Relaxed structures from a DFT study of As on In's site at the P core of the 30° Shockley partial in InP (F-43m)

They can include metastable forms and reference structures, such as a clean host or a free molecule. Learned potentials proposed many of the starting structures, and made any amorphous part.

The defect in the dipole's cell (AsIn287P288, charge +1, net moment 1 μB), relaxed in r2SCAN:
576
Lattice="22.3452 -20.4671 0.9988 21.172 20.4671 -0.9253 0 0 16.707" pbc="T T T"
P 13.005 9.761 -0.415
In 27.55 7.226 -0.252
In 15.431 10.615 -0.282
In 29.908 10.652 -0.332
P 15.464 13.18 -0.255
P 17.897 6.385 -0.236
P 25.147 6.375 -0.194
In 20.316 7.227 -0.197
P 20.284 9.781 -0.209
P 27.515 9.78 -0.249
In 22.698 10.628 -0.2
P 22.697 13.184 -0.157
In 17.888 14.035 -0.172
In 25.103 14.037 -0.186
In 25.221 3.821 -0.137
P 17.961 16.596 -0.078
P 25.123 16.59 -0.093
In 20.386 17.467 -0.049
In 13.47 -2.985 0.211
In 28.002 -2.991 0.231
P 32.97 -3.753 0.37
In 11.166 -6.54 0.498
In 32.948 -6.342 0.481
P 11.182 -4.026 0.531
P 8.733 -7.276 0.637
In 6.338 -2.996 0.773
In 35.412 -2.966 0.837
P 6.364 -0.441 0.953
In 4.039 0.467 1.025
P 42.955 -0.44 1.11
In 40.567 0.43 1.167
P 35.655 -0.418 1.266
P 4.404 3.002 1.253
In 6.863 3.819 1.312
P 6.926 6.376 1.419
In 35.962 3.919 1.51
P 35.975 6.461 1.558
In 9.378 7.152 1.583
P 11.887 2.919 1.724
P 33.547 3.158 1.719
In 31.145 7.299 1.707
P 31.133 9.841 1.739
In 11.796 10.648 1.654
P 9.877 -0.677 1.847
In 14.3 3.82 1.839
P 14.245 6.374 1.754
P 28.764 6.395 1.833
In 16.669 7.222 1.843
P 16.653 9.78 1.818
In 26.306 10.621 1.847
P 19.183 2.973 1.944
In 28.814 3.84 1.886
P 21.523 6.371 1.899
In 23.933 7.219 1.893
P 23.899 9.774 1.886
In 19.073 10.628 1.879
P 19.089 13.187 1.919
P 26.293 13.173 1.889
In 21.504 14.042 1.941
P 31.31 -0.453 2.05
P 26.427 2.967 1.957
In 21.597 3.816 1.962
P 21.558 16.6 2.038
In 23.968 17.469 2.018
P 16.856 -0.421 2.077
P 24.181 -0.446 2.1
In 12.159 0.403 2.068
In 19.284 0.42 2.078
In 26.577 0.415 2.071
P 21.931 -3.837 2.247
In 33.547 0.678 2.158
P 19.531 -17.477 2.296
In 21.941 -16.615 2.251
P 22.008 -14.057 2.336
In 24.426 -13.21 2.342
P 19.585 -7.23 2.347
In 21.998 -6.392 2.33
P 14.663 -3.788 2.341
In 17.074 -2.969 2.261
In 24.344 -2.997 2.261
In 17.21 -13.173 2.396
P 24.448 -10.651 2.368
P 17.202 -10.621 2.424
In 19.614 -9.785 2.371
In 26.871 -9.813 2.412
P 26.862 -7.252 2.378
In 14.731 -6.359 2.422
P 29.242 -3.845 2.354
In 31.666 -2.983 2.41
P 31.736 -10.727 2.546
In 29.285 -6.41 2.454
In 12.375 -9.803 2.571
P 12.351 -7.254 2.617
P 34.164 -7.238 2.594
In 9.943 -3.138 2.572
In 7.52 -6.449 2.738
In 36.597 -6.418 2.821
P 7.534 -3.906 2.811
P 36.658 -3.852 2.91
In 7.766 0.416 2.924
In 39.106 -3.016 3.015
P 2.95 -0.439 3.132
P 39.366 -0.462 3.238
In 0.569 0.437 3.176
In 37.001 0.413 3.325
P 8.114 2.929 3.402
P 37.113 2.983 3.567
In 10.574 3.714 3.749
P 10.585 6.296 3.721
In 34.778 7.287 3.666
In 32.345 4.009 3.809
P 32.347 6.528 3.801
In 13.001 7.203 3.825
P 13.007 9.777 3.766
In 29.923 10.657 3.842
P 17.89 6.374 3.944
In 27.551 7.24 3.923
P 27.523 9.792 3.927
In 15.431 10.629 3.897
P 15.455 13.195 3.925
P 15.53 2.969 3.956
P 30.018 2.984 3.971
In 17.954 3.819 4.017
In 25.214 3.822 4.037
P 25.151 6.376 3.979
In 20.31 7.221 3.983
P 20.286 9.778 3.968
In 22.699 10.63 3.979
P 22.709 13.189 4.02
In 17.881 14.037 4.01
In 25.118 14.046 3.992
In 30.097 0.42 4.131
P 22.815 2.966 4.056
P 17.939 16.597 4.113
P 25.174 16.607 4.081
In 20.361 17.462 4.135
P 27.735 -0.463 4.195
P 20.55 -0.436 4.154
In 15.654 0.421 4.185
In 22.952 0.414 4.163
P 23.127 -17.472 4.341
In 25.55 -16.612 4.347
P 18.301 -3.829 4.342
In 20.706 -2.986 4.32
P 13.222 -0.432 4.297
In 18.34 -16.609 4.395
P 25.631 -14.056 4.435
In 20.804 -13.201 4.43
P 23.21 -7.243 4.426
In 18.37 -6.384 4.431
P 25.568 -3.852 4.368
In 27.987 -3.009 4.417
P 18.391 -14.049 4.474
In 28.06 -13.219 4.499
P 28.093 -10.656 4.512
P 20.814 -10.642 4.458
In 15.997 -9.773 4.517
In 23.231 -9.801 4.453
P 15.96 -7.218 4.494
In 25.631 -6.409 4.455
In 13.47 -2.977 4.455
P 13.6 -10.641 4.627
In 30.526 -9.827 4.615
P 30.534 -7.248 4.561
P 32.985 -3.76 4.553
In 11.117 -6.374 4.698
In 32.953 -6.35 4.658
P 11.071 -3.794 4.748
P 8.731 -7.261 4.814
In 6.417 -3.014 4.939
In 35.443 -2.999 5.001
P 6.679 -0.453 5.082
In 4.254 0.428 5.176
P 42.868 -0.444 5.307
In 33.548 0.672 5.311
P 35.788 -0.464 5.413
In 40.486 0.436 5.374
P 4.434 2.983 5.424
In 6.873 3.818 5.48
P 6.931 6.378 5.591
In 35.968 3.917 5.67
P 35.975 6.46 5.745
In 9.365 7.196 5.779
In 11.798 10.661 5.835
P 11.843 2.882 5.915
P 33.562 3.136 5.855
P 14.234 6.357 5.935
In 31.136 7.306 5.911
P 31.129 9.845 5.923
In 14.276 3.794 6.017
In 28.799 3.845 6.045
P 28.756 6.398 6.007
In 16.661 7.215 6.019
P 16.651 9.776 5.992
In 26.311 10.623 6.025
P 19.198 2.976 6.112
P 26.416 2.966 6.13
In 21.608 3.823 6.138
P 21.532 6.376 6.075
In 23.941 7.222 6.069
P 23.904 9.776 6.063
In 19.073 10.625 6.054
P 19.092 13.184 6.092
P 26.298 13.175 6.071
In 21.507 14.042 6.114
P 16.974 -0.436 6.226
P 31.429 -0.411 6.195
In 19.367 0.425 6.235
P 21.566 16.601 6.204
In 23.977 17.474 6.179
P 24.145 -0.451 6.273
In 26.532 0.413 6.266
In 21.927 -16.61 6.434
P 21.919 -3.838 6.423
In 17.102 -2.986 6.43
In 24.333 -3 6.437
P 19.513 -17.474 6.478
P 22.002 -14.053 6.514
In 24.419 -13.201 6.521
P 24.448 -10.643 6.545
In 19.61 -9.785 6.55
P 19.575 -7.23 6.525
In 21.99 -6.393 6.507
P 14.71 -3.851 6.513
P 29.257 -3.834 6.53
In 12.105 0.392 6.517
In 17.208 -13.168 6.574
P 17.195 -10.614 6.607
In 26.873 -9.807 6.594
P 26.867 -7.245 6.556
In 14.758 -6.404 6.599
In 29.294 -6.404 6.633
In 31.68 -2.951 6.583
P 31.732 -10.697 6.731
In 12.377 -9.821 6.716
P 12.365 -7.277 6.723
P 34.162 -7.23 6.778
In 7.527 -6.454 6.924
In 36.593 -6.403 7.009
P 7.526 -3.908 7.026
In 9.923 -3.103 6.958
P 36.638 -3.837 7.115
In 39.081 -2.995 7.203
P 2.982 -0.431 7.229
In 0.593 0.438 7.297
In 7.675 0.441 7.28
P 39.27 -0.436 7.445
In 36.883 0.469 7.582
P 8.09 2.962 7.592
P 9.939 -0.623 7.759
P 37.089 3.018 7.757
In 10.563 3.739 7.932
P 10.581 6.316 7.901
In 34.763 7.298 7.852
P 13.009 9.785 7.944
In 32.35 3.915 7.974
P 32.355 6.464 7.967
In 13.001 7.213 8.001
In 29.911 10.649 8.025
P 15.57 2.979 8.12
P 29.993 3.002 8.135
P 17.904 6.39 8.117
In 27.551 7.228 8.108
P 20.289 9.785 8.146
P 27.517 9.781 8.107
In 15.435 10.632 8.071
P 15.464 13.196 8.097
In 30.158 0.458 8.245
P 22.824 2.968 8.235
In 17.984 3.84 8.184
In 25.224 3.822 8.22
P 25.15 6.376 8.16
In 20.322 7.23 8.159
In 22.703 10.63 8.156
P 22.701 13.186 8.198
In 17.889 14.043 8.18
In 25.107 14.036 8.17
P 20.563 -0.434 8.349
P 27.776 -0.445 8.34
In 15.872 0.446 8.332
P 17.957 16.603 8.274
P 25.13 16.591 8.259
In 20.381 17.471 8.305
P 13.536 -0.482 8.447
In 22.961 0.414 8.357
P 23.133 -17.474 8.509
In 25.558 -16.615 8.512
P 18.299 -3.831 8.533
P 25.573 -3.844 8.54
In 20.707 -2.985 8.503
In 18.327 -16.606 8.579
P 25.632 -14.059 8.605
In 20.801 -13.199 8.609
P 20.816 -10.641 8.634
In 23.232 -9.798 8.631
P 23.213 -7.24 8.6
In 18.364 -6.387 8.616
In 25.632 -6.402 8.63
In 13.551 -3.035 8.63
In 27.992 -2.993 8.587
P 18.388 -14.047 8.651
In 28.062 -13.228 8.675
P 28.093 -10.663 8.692
In 15.983 -9.775 8.707
P 15.951 -7.218 8.702
P 30.531 -7.247 8.745
P 32.975 -3.756 8.731
P 13.574 -10.615 8.817
In 30.522 -9.825 8.807
In 32.948 -6.341 8.84
In 11.178 -6.557 8.859
P 11.23 -4.043 8.888
P 8.74 -7.279 8.993
In 6.349 -3.012 9.122
In 35.414 -2.934 9.199
P 6.396 -0.45 9.277
In 4.06 0.465 9.377
P 42.933 -0.436 9.464
In 40.539 0.43 9.515
P 35.604 -0.395 9.616
P 4.41 3 9.61
In 6.865 3.823 9.673
P 6.926 6.379 9.782
In 35.924 3.901 9.874
P 35.971 6.449 9.918
P 9.997 -0.622 10.007
P 33.523 3.128 10.049
In 9.37 7.171 9.979
In 11.796 10.657 10.017
P 11.92 2.925 10.051
P 14.256 6.389 10.104
In 31.15 7.299 10.068
P 31.136 9.844 10.098
In 14.329 3.836 10.176
P 28.769 6.392 10.188
In 16.68 7.236 10.193
P 16.658 9.793 10.17
P 23.912 9.785 10.242
In 19.079 10.638 10.231
In 26.319 10.635 10.203
P 26.312 13.19 10.244
P 31.265 -0.46 10.347
P 19.211 2.983 10.288
P 26.435 2.968 10.312
In 21.619 3.831 10.314
In 28.827 3.834 10.255
P 21.538 6.384 10.254
In 23.948 7.23 10.25
P 19.092 13.196 10.272
In 21.508 14.048 10.294
P 17.017 -0.43 10.449
In 19.403 0.435 10.445
In 26.58 0.414 10.428
P 21.562 16.606 10.388
In 23.975 17.471 10.371
P 24.183 -0.443 10.452
In 12.283 0.422 10.459
P 19.519 -17.478 10.649
In 21.93 -16.616 10.607
P 21.931 -3.836 10.599
In 17.113 -2.981 10.628
In 24.344 -2.995 10.613
P 22.002 -14.058 10.689
In 24.42 -13.211 10.698
P 24.443 -10.652 10.722
In 19.612 -9.788 10.725
P 26.855 -7.254 10.732
P 19.585 -7.233 10.7
In 21.997 -6.391 10.683
P 29.23 -3.851 10.707
In 33.504 0.662 10.684
In 17.202 -13.179 10.753
P 17.201 -10.626 10.78
In 26.865 -9.814 10.77
In 14.747 -6.374 10.805
In 29.278 -6.411 10.811
P 14.706 -3.811 10.761
In 31.646 -2.965 10.752
P 31.734 -10.714 10.919
In 12.375 -9.79 10.937
In 9.975 -3.081 10.874
P 12.353 -7.237 10.993
P 34.163 -7.232 10.954
In 7.54 -6.425 11.091
In 36.595 -6.406 11.177
P 7.57 -3.875 11.159
In 7.83 0.413 11.207
P 36.655 -3.844 11.267
In 39.102 -3.01 11.371
P 2.967 -0.437 11.481
In 0.577 0.436 11.522
P 39.358 -0.459 11.591
In 36.974 0.381 11.689
P 8.143 2.915 11.749
P 37.096 2.963 11.921
In 34.776 7.287 12.023
In 10.614 3.656 12.095
P 10.603 6.253 12.094
P 13.007 9.769 12.123
In 32.38 3.994 12.167
P 32.351 6.52 12.157
In 13.007 7.193 12.18
In 29.936 10.681 12.199
P 15.582 2.998 12.288
P 30.042 2.967 12.325
P 17.906 6.396 12.294
P 25.164 6.384 12.336
In 20.325 7.237 12.336
In 27.566 7.249 12.28
P 20.294 9.792 12.321
P 27.537 9.805 12.282
In 15.431 10.628 12.25
In 22.708 10.642 12.332
P 15.454 13.193 12.276
In 25.127 14.057 12.345
P 22.831 2.974 12.413
In 17.999 3.847 12.36
In 25.231 3.828 12.395
P 22.717 13.199 12.372
In 17.879 14.038 12.363
P 25.188 16.617 12.43
P 20.601 -0.431 12.542
In 22.996 0.422 12.538
In 30.124 0.389 12.478
In 15.823 0.467 12.5
P 17.941 16.598 12.465
In 20.363 17.463 12.486
P 27.739 -0.458 12.554
P 23.126 -17.473 12.691
In 18.316 -16.619 12.748
In 25.551 -16.616 12.702
P 25.565 -3.85 12.723
P 18.327 -3.835 12.712
In 20.729 -2.983 12.683
P 13.403 -0.332 12.664
P 18.388 -14.057 12.827
P 25.628 -14.058 12.789
In 20.798 -13.204 12.784
P 20.812 -10.645 12.813
In 23.228 -9.8 12.807
P 23.208 -7.243 12.78
In 18.383 -6.389 12.792
In 25.628 -6.407 12.81
In 27.983 -3.004 12.769
In 13.476 -2.916 12.827
In 28.055 -13.219 12.86
P 28.092 -10.656 12.869
In 16.003 -9.781 12.88
P 15.976 -7.229 12.869
P 30.534 -7.241 12.918
P 32.987 -3.741 12.897
P 13.603 -10.638 12.986
In 30.523 -9.819 12.982
In 32.951 -6.329 13.011
In 11.117 -6.287 13.055
P 11.055 -3.681 13.111
P 8.747 -7.23 13.172
In 6.432 -2.994 13.288
In 35.452 -2.979 13.366
P 6.748 -0.442 13.409
In 4.301 0.423 13.518
In 33.591 0.654 13.492
P 42.875 -0.443 13.653
In 40.49 0.432 13.721
P 35.834 -0.474 13.822
P 4.445 2.979 13.772
In 6.887 3.801 13.833
P 6.937 6.365 13.94
In 35.956 3.91 14.024
P 35.981 6.456 14.095
In 9.374 7.169 14.142
P 33.573 3.104 14.222
In 11.795 10.655 14.189
P 11.945 2.693 14.282
P 14.23 6.323 14.285
In 31.146 7.306 14.264
P 16.647 9.767 14.344
P 31.134 9.848 14.278
In 14.332 3.755 14.373
In 28.823 3.836 14.391
P 21.537 6.382 14.429
P 28.766 6.394 14.363
In 16.656 7.204 14.37
In 23.947 7.229 14.421
P 23.91 9.783 14.416
In 19.069 10.622 14.407
In 26.316 10.634 14.377
P 19.091 13.182 14.444
P 26.307 13.188 14.425
P 19.207 2.983 14.468
P 26.432 2.969 14.49
In 21.617 3.829 14.491
In 21.507 14.043 14.466
In 23.982 17.477 14.529
P 17 -0.431 14.593
P 31.479 -0.387 14.555
As 11.989 0.268 14.581
In 19.39 0.434 14.609
In 26.562 0.415 14.636
P 21.57 16.602 14.554
P 24.169 -0.443 14.655
P 19.511 -17.477 14.825
In 21.923 -16.613 14.784
P 21.931 -3.836 14.788
In 17.112 -2.982 14.784
In 24.344 -2.995 14.797
P 22 -14.056 14.866
In 17.211 -13.174 14.928
In 24.416 -13.201 14.874
P 24.447 -10.643 14.898
In 19.615 -9.785 14.907
In 26.871 -9.805 14.947
P 19.585 -7.23 14.887
P 26.867 -7.243 14.909
In 21.997 -6.391 14.865
P 14.712 -3.831 14.866
P 29.26 -3.829 14.879
In 31.677 -2.919 14.92
P 17.204 -10.621 14.965
In 14.757 -6.39 14.954
In 29.292 -6.395 14.984
P 31.735 -10.717 15.085
In 12.374 -9.798 15.063
P 12.357 -7.247 15.067
P 34.161 -7.233 15.127
In 7.534 -6.422 15.279
In 36.594 -6.415 15.364
P 7.53 -3.877 15.383
In 9.896 -2.953 15.352
P 36.647 -3.853 15.469
In 39.087 -2.997 15.558
P 2.999 -0.428 15.565
In 0.606 0.436 15.64
In 7.702 0.391 15.673
P 39.311 -0.443 15.814
In 36.931 0.467 15.924
P 8.084 2.932 15.941
P 37.104 3.017 16.107
P 10.595 6.223 16.229
In 34.766 7.302 16.191
P 9.959 -0.542 16.342
In 10.575 3.608 16.275
In 32.37 3.909 16.306
P 32.363 6.46 16.327
In 12.991 7.183 16.348
P 13.305 -0.375 16.55
P 15.569 2.981 16.494
P 30.012 3.003 16.498
In 17.984 3.835 16.542
In 15.738 0.438 16.613
In 30.206 0.46 16.592
P 22.818 2.968 16.593
P 20.544 -0.433 16.731
P 27.817 -0.44 16.715
In 22.947 0.415 16.724
P 23.137 -17.474 16.857
In 18.339 -16.607 16.932
In 25.562 -16.617 16.859
P 18.296 -3.825 16.893
P 25.583 -3.841 16.898
In 20.705 -2.985 16.861
P 25.633 -14.06 16.953
P 18.395 -14.048 17.006
In 20.805 -13.199 16.963
In 28.064 -13.233 17.021
P 28.094 -10.666 17.041
P 20.821 -10.641 16.99
In 23.236 -9.797 16.985
P 15.954 -7.217 17.048
P 23.219 -7.239 16.957
In 18.365 -6.381 16.97
In 25.638 -6.399 16.985
In 15.986 -9.775 17.056
P 30.531 -7.247 17.093
P 13.575 -10.611 17.157
In 30.523 -9.826 17.152
